Within transition-state theory on r²SCAN+rVV10, the reaction O-[C3H9Si]* + RuCp2 → O-Ru(C5H5)* + [C3H9Si]C5H5 (RuCp2 = bis(cyclopentadienyl)ruthenium) at a full inhibitor layer of (dimethylamino)trimethylsilane (bound by SiMe3(NMe2) + H* → SiC3H9* + C2H7N; 2.8 per nm²) on OH-terminated amorphous SiO2 (4.1 OH nm⁻²) (1.45 nm² cell, gas at 10 Pa) (remark: not checked against measurements; a higher saddle may lie on the way; one patch of a glass that a learned potential made; the slab has a lower form; with estimated vibrations) is found to have a common logarithm of the net per-site reaction rate in s⁻¹ at 150 °C, competition from other reactions ignored of -43.2, a common logarithm of the net per-site reaction rate in s⁻¹ at 250 °C, competition from other reactions ignored of -35.1 and a common logarithm of the net per-site reaction rate in s⁻¹ at 350 °C, competition from other reactions ignored of -29.6.